{"formula": "BaSr2P2O8", "sg": "R-3m", "xc": "r²SCAN", "clamped-ion permittivity ε∞ computed with the r2SCAN functional": 3.02}
{"formula": "CrLa3N5", "sg": "I4/mcm", "xc": "r2SCAN+rVV10", "net spin moment [μ_B/atom]": 0.00}
{"formula": "Y2NpRu3", "sg": "P63/mmc", "xc": "r²SCAN", "E_form [eV/atom]": -0.46}
{"formula": "Hg2OBr2", "sg": "P-1", "xc": "HSE", "volume per atom [Å³/atom]": 31.5}
{"formula": "Be2Pt3", "sg": "P-3m1", "xc": "r²SCAN", "E_form [eV/atom]": -0.66}
{"formula": "SnPd2Sb", "sg": "P-6m2", "case": "(10-10) surface plane", "xc": "RPBE", "non-dissociative O2 adsorption energy with the RPBE functional [eV]": -0.64}
{"formula": "Sc5Co2Ir", "sg": "I4/mcm", "xc": "r²SCAN", "G [GPa]": 24, "elastic modulus (E) [GPa]": 66}
{"formula": "Be8Si8Sb15P", "sg": "C2", "xc": "HSEsol", "ρ [g/cc]": 4.80, "decomposition energy ΔEd (compound minus competing phases) [meV/atom]": 40}
{"formula": "MgF2", "sg": "Pa-3", "xc": "r²SCAN", "K0 [GPa]": 116, "experimental value": "bulk modulus 123 GPa (PdF2 type)"}
{"formula": "Ga2Te3", "sg": "Cc", "xc": "an optimally tuned hybrid (PBE-based)", "tuned fraction of short-range exact exchange [%]": 30.7, "spread of the WF selected for tuning [Å²]": 3.38}
{"formula": "NbCuK2Se4", "sg": "Fddd", "case": "V_Cu (q = 0)", "xc": "r²SCAN", "change in total supercell magnetisation on introducing a vacancy [Bohr magnetons]": 0.00}
{"formula": "MgCaSb2", "sg": "Pnma", "xc": "r2SCAN+rVV10", "G [GPa]": 29, "elastic modulus (E) [GPa]": 70}
{"formula": "In16ZnCa7O32", "sg": "P-43m", "xc": "r2SCANh", "volume per atom [Å³/atom]": 13.9}
{"formula": "AlMgH5", "sg": "C2221", "xc": "HSE", "E_form [eV/atom]": -0.11}
{"formula": "IrNiCl6", "sg": "C2", "xc": "r2SCAN+rVV10", "E_exf per unit area [meV/Å^2]": 16.1}
{"formula": "Bi2InTe4", "sg": "R-3m", "xc": "vdW-DF-cx", "volume per atom [Å³/atom]": 32.5}